DFT results

Ga DB backed by three N atoms near the interface of SiO2 with the polar faces of Al0.25Ga0.75N, 0.6 Å into the Al0.25Ga0.75N from interface 1, the metal face, (0001), of Al0.25Ga0.75N against SiO2, total charge 0, reaction: among the atoms of Ga-H + HCl, a step that breaks Ga-O, Ga-H and Cl-H and forms Al-Cl and H-H | HSE06 hybrid DFT (remark: one path at one site in one model; an end point may not be fully relaxed; may include a change elsewhere in the stack; the path dips below its end; not checked against measurements) | FS energy vs. lone neutral passivated center and HCl(g): -0.32 eV